Co₂NbYGe₄ (space group Immm) was studied in r2SCAN, where its mean atomic volume equals 16 A^3/atom. Within r2SCAN+rVV10, LiAs3O4Cl2 (space group Pc) is found to have a mean atomic volume of 16 A^3/atom. Zr8Ti2Sb7 (space group P-31m) was studied in r2SCAN, where its mean atomic volume equals 22 A^3/atom. Within r2SCAN+rVV10, Pb2SbCl (space group R-3m) is found to have a mean atomic volume of 31 A^3/atom. Within r2SCAN+rVV10, HfCu₂Tl₂Se₄ (space group C222) is found to have a mean atomic volume of 25 A^3/atom. RbSb₃Te₅ (space group Pnma) was studied in r2SCAN+rVV10, where its mean atomic volume equals 36 A^3/atom. Within r2SCAN+rVV10, InZnAgSe₃ (space group Cm) is found to have a mean atomic volume of 26 A^3/atom. ScTiCo6 (space group Fm-3m) was studied in r2SCAN, where its mean atomic volume equals 12 A^3/atom.